DFT results

When a sheet of Ga6TeSe3S2 is calculated with PBE, the calculated smallest direct gap is 1.886 eV.

We ran r2SCAN+rVV10 on Tl2IBr in P4/mmm and found that its calculated smallest direct gap is 1.804 eV.